Computed values

strontium calcium silicide (SrCaSi) (#62), native strontium interstitial (Sr(i))
functional: r2SCAN with HSE06 band edges
remark: further charges may be stable
trap level E_t − E_v (+/2+): 0.83 eV
trap depth E_c − E_t (+/2+): 0.03 eV
trap level E_t − E_v (0/+): 0.85 eV
trap depth E_c − E_t (0/+): 0.01 eV

Cr-Al compound CrAl2 (#62), (210)-oriented surface, terminated by CrAl2 over CrAl2
functional: r2SCAN
azimuthally averaged tensile surface stress: 1.5 N/m

CaCu2S2 (P-3m1), interstitial S
functional: HSE06
remark: further charges may be stable
trap level E_t − E_v (2−/0): 1.78 eV
trap depth E_c − E_t (2−/0): 0.64 eV

Sc5Ge3S (10-10) surface (#193), terminated by Sc over Sc and Ge and, on the other side, terminated by ScGeS over Sc
functional: r2SCAN
avg. surface energy γ_s: 1.50 J m-2
isotropic part of the mean tensile surface stress: 1.0 N/m

Bi2Sn3Te6 (R-3m)
functional: HSE06
calculated monolayer band gap: 0.67 eV

cubic yttrium oxide, hafnium replacing yttrium (Hf(Y))
functional: PBE0
trap level E_t − E_v (0/+): 5.57 eV
trap level E_t − E_v (−/0): 5.85 eV

tungsten molybdenum sulfide (WMoS4) (#187), niobium replacing tungsten (Nb(W))
functional: r2SCAN+rVV10 with HSE06 band edges
trap level E_t − E_v (−/0): 0.09 eV
trap depth E_c − E_t (−/0): 1.28 eV

cuprite (cuprous oxide), nitrogen–zinc defect pair (N(O)–Zn(Cu))
functional: r2SCAN
relative energy of the most stable configuration found at 3.52 Å separation (q = 0, closest pair set to zero): -0.08 eV

Mg2TeSe (#8), aluminum replacing magnesium (Al(Mg)), Wyckoff 2a (0.23, 0, 0.74), at the chemical potential limit that most favors the defect
functional: r2SCAN+rVV10 with HSE06 band edges
formation energy E_f of the defect with charge +1 for a Fermi level at the top of the valence band: -1.55 eV
formation energy E_f of the defect with charge -1 for a Fermi level at the top of the valence band: 4.00 eV

LaBi3O4I4 (#38)
functional: HSE06
calculated monolayer band gap: 2.53 eV

luzonite (Cu3AsS4), arsenic antisite on the sulfur site (As(S)), growth conditions giving the lowest defect formation energy
functional: r2SCAN with HSE06 band edges
remark: further charges may be stable
formation energy E_f of the defect with charge +1 for a Fermi level at the top of the valence band: 2.36 eV
formation energy E_f of the defect with charge 0 for a Fermi level at the top of the valence band: 1.71 eV

scandium aluminum oxide (Sc3AlO) (#63), (010)-oriented surface, terminated by half a layer of O over Sc
functional: r2SCAN
WF: 3.19 eV